formula; case; theory; remark; result
O/NiAl(110) with 1.1 O atoms nm⁻² adsorbed on the originally clean surface; removal of one surface atom as NiO(g), in-plane supercell area: 0.92 nm2; r2SCAN+rVV10; "not checked against measurements; an upper bound"; removal energy at the easiest site found, with any ligands taken from the surface 7.57 eV
wurtzite GaN with La on 8.33% of the cation sites; stress-free, one quasi-random Ga44La4N48 cell, uniform polarization reversal through the layered hexagonal structure; r2SCAN+rVV10; not checked against measurements; "barrier height for polarization switching 435.3 meV per formula unit; relative energy of the reversed state (initial state = 0, dopants not redistributed) 1.2 meV per formula unit; ferroelectric polarization P_s along c, half of the total reversal 2P_s 126.5 μC/cm²"